Computed values

When free-standing pristine monolayer h-BN (in a periodic sheet of 72 atoms) is calculated with HSE06-D3(BJ) on r²SCAN+rVV10 geometries, the calculated gap between the filled and empty levels at Γ is 5.65 eV.